First-principles data

Compound; Space group; Functional; Result
Li4GdOsO6; C2; r2SCAN meta-GGA; "abs(m_spin) on Gd (SOC) 6.78 μ_B; abs(m_spin) on Os (SOC) 1.32 μ_B"
Co2HfIn; P4/mmm; r2SCAN meta-GGA; abs(m_spin) on Co (SOC) 1.35 μ_B
RbLaPuCl6; P-31c; r2SCAN+U; "abs(m_spin) on Pu (SOC) 5.25 μ_B; total spin moment (SOC included) 5.86 μB per formula unit"
RbOsF6; R-3m; r2SCAN meta-GGA; abs(m_spin) on Os (SOC) 1.37 μ_B
CsCrSnSe4; Pm; r2SCAN+rVV10; abs(m_spin) on Cr (SOC) 2.91 μ_B
CeBiSe2F2; R-3m; r2SCAN meta-GGA; "abs(m_spin) on Ce (SOC) 0.94 μ_B; total spin moment (SOC included) 0.99 μB per formula unit"
Mn3Rh4Sn; I4/mmm; r2SCAN meta-GGA; "abs(m_spin) on Mn (SOC) 3.92 μ_B; abs(m_spin) on Rh (SOC) 0.47 μ_B; total spin moment (SOC included) 13.58 μB per formula unit"
UOS; P213; r2SCAN meta-GGA; "abs(m_spin) on U (SOC) 1.53 μ_B; total spin moment (SOC included) 1.89 μB per formula unit"